First-principles data

GGA-PBEsol run on RuCoIrNiSi₈ in #10 (remark: doubtful: the cell and its end members may not have kept one structure) finished: energy of mixing from RuCo2NiSi8 and RuIr2NiSi8 in the Cmmm structure = 7.738 meV/atom